Computed values

Calculations on polar orthorhombic (Pca21) HfO₂ with Y on 6.25% of the cation sites and compensating vacancies on 1.56% of the O sites, with the dopants filling adjacent cation planes in turn, normal to the polar phase's b axis (stress-free, Hf30Y2O63 cell, uniform polarization reversal with the polar and spacer layers swapping roles) with DFT (LDA) (remark: not checked against measurements; the band's highest image may be no saddle; another path to the same state is lower) yield a switching barrier of 142.7 meV per formula unit.